Calculated properties

GAM gives AgMnO₂ [P2/c] (remark: doubtful: it includes the strain energy of another functional's geometry) a formation energy from the elements of -0.83 eV per atom.
AM05 gives BiCrO₄ [C2/c] a DOS within ~0.4 eV of E_F of 0.375 states/eV per atom, a DOS spin polarization near E_F of 76.06 % and a maximum local spin moment of 0.902 μ_B.